Simulation summary

compound	symmetry	method	net magnetization [μB per atom]
HgSi2O5	P4/ncc, No. 130	DFT (r2SCAN)	0.0
Cs2KBa2W2O12As	P-1, No. 2	r²SCAN0	0.0
HfCN2F2	P4/mmm, No. 123	r²SCANh	0.0
Sc2N4Te	Fd-3m, No. 227	DFT (r2SCAN)	0.0
KHg2NbMo2Te2Se4	Cm	r²SCAN+rVV10	0.0
In3PS4	I-43m, No. 217	DFT (r2SCAN)	0.0
BeSiAs2	Pmc21, No. 26	DFT (r2SCAN)	0.0
MnNiBiTlO6	Pc, No. 7	DFT (r2SCAN)	0.5
Ni5GeO10B2	Pnma, No. 62	r²SCAN+U	0.0
dimolybdenum nitride	P63/mmc, No. 194	DFT (r2SCAN)	0.0
Ni(ClO3)2	P21/c	r²SCAN+U	0.0
Ru2Si	I4/mmm, No. 139	DFT (r2SCAN)	0.0